First-principles data

formula & space group & method & remark & mixing energy relative to LaAlO3 and LaScO3 in the R-3c structure [meV/atom] \\
\hline
La2ScAlO6 & R-3 & HSE06 & doubtful: the cell and its end members may not have kept one structure & 11.63 \\